DFT results

* tetragonal PbCdGeS4 [No. 82]: HSE06@PBE calculated smallest direct gap 3.129 eV
* PtO2, sheet: PBEsol electron affinity 5.23 eV
* GaNbO2Se2, two-dimensional crystal: r²SCAN calculated smallest direct gap 1.394 eV
* TiTaC2 [R3m]: rVV10 density of states within about 0.2 eV of the Fermi level 0.358 states/eV per atom, mean Fermi velocity 4.807 10⁵ m/s
* trigonal Pb3S2Se [No. 164], -2% (0001) biaxial strain: PBEsol volume 26.1 Å³/atom
* Ti4S3Se4Te [P3m1]: GFN1-xTB (tight binding) (remark: doubtful: it relaxed to a cell whose proportions differ from the given one's by over 8%) density of states within about 0.4 eV of the Fermi level 0.923 states/eV per atom
* InAlBi2 [P3m1], on the lattice of InAlSb2: PET-OMAD-S (machine-learned potential) elastic constant C44 12.60 GPa, Poisson's ratio (Hill average) 0.391, longitudinal speed of sound in a polycrystal 3.177 km/s, transverse speed of sound in a polycrystal 1.343 km/s, elastic Debye temperature 142.9 K
* Rb4FeSbCl12 [P4/mmm], -3% biaxial strain in the (001) plane, other dimensions held: PBE net moment 0.27 μB/atom